compound; system; method; remark; segregation energy from its most stable site in bulk Cu (negative if bound) [eV]
interstitial F at an asymmetric Σ75 (3 -4 0)/(2 -11 10) GB in fcc Cu, 52.2°; MLIP stability rank 2/62 (rank 1 most stable), solute coverage 1.04 atoms/nm²; RPBE; "not checked against measurements; the solute changed the boundary's structure"; -0.93